Simulation summary

Task: estimate the rev-vdW-DF2 result for CH$_3$OH/Ru(10-15) with 1.8 acac nm⁻² preadsorbed (1.69 nm² cell, acac: acetylacetonate) (remark: this method missed its lab check on clean surfaces).
Answer: adsorption energy ΔE$_{ads}$ (exothermic negative) -1.48 eV

Task: estimate the optB88-vdW//rev-vdW-DF2 result for Mo(acac)3 adsorbed on Mo(110) precovered with 14.3 Al per nm² (1.75 nm² cell, acac: acetylacetonate) (remark: the same calculation in rev-vdW-DF2 missed its lab check on clean surfaces).
Answer: adsorption energy ΔE$_{ads}$ (exothermic negative) -0.88 eV

Q: What does r2SCAN+rVV10//rev-vdW-DF2 give for BCl3 adsorbed on Rh(100) (remark: the same calculation in rev-vdW-DF2 missed its lab check)?
A: The adsorption energy ΔE$_{ads}$ (exothermic negative) is -2.02 eV and the E$_{form}$ (ref. HCl(g), BH$_3$(g), H$_2$(g)) is -4.43 eV.

Q: What does ωB97M-V//r2SCAN+rVV10 give for HCOOH adsorbed on GaN(0001), with OH on three in four of the top Ga atoms and H2O on the rest (coverage 0.95 per nm², intact) (remark: not checked against measurements; the slab has an unscreened polarization field; the surface is metastable, as it has a lower form)?
A: The adsorbate binding energy E$_b$ (more negative = stronger binding) is -0.72 eV.